amorphous InGaZnO4 of low density (4.75 g/cm³), O atom (neighbours Ga at 1.77 Å (which has 4 O), Zn at 1.94 Å (4 O), Zn at 1.96 Å (3 O)), defect-free, quenched sample 7, 1 eV broadening, energy scale calibrated to ZnO's measured peak by LAK with a full core hole on r²SCAN geometries (remark: such values missed their lab check; a learned potential made the glass) → O K-edge XANES onset energy at σ = 0.25 Mb 531.60 eV, center of mass of the O K-edge XAS spectrum between 528 and 548 eV 538.41 eV, energy position of peak 1 of 2 in the O K-edge X-ray absorption near-edge structure 533.7 eV, position of the 2nd of 2 oxygen K-edge absorption peaks 536.7 eV